Simulation summary

Formula & Symmetry & Functional & Result \\
\hline
BaGa$_{2}$Te$_{2}$S$_{2}$ & Cccm & r2SCAN+rVV10 & distance to the next valence band 0.39 eV \\
LaPdGa$_{3}$ & Cmcm & DFT-r2SCAN & permittivity at 633 nm (ε1) -1.3; permittivity at 633 nm (ε2) 18 \\